Compound	Space group	Theory	Mean distance from Au to its 2 nearest neighbours [Å]	Mean distance from Ag to its 2 nearest neighbours [Å]
AuAgV<sub>4</sub>S<sub>8</sub>	Cm	r2SCAN	2.312	2.337